Simulation summary

According to ωB97M-V/SMD//B3LYP-D4 with no outer waters, [Co(C6H4O2)2]²⁻(aq) (distorted tetrahedral, quartet, ligand bound by 4 phenolic O; ligand, in any protonation state: catecholate) has a lowest Wiberg bond order from Co to the ligand's phenolic O of 0.26 and a highest Wiberg bond order from Co to the ligand's phenolic O of 0.27.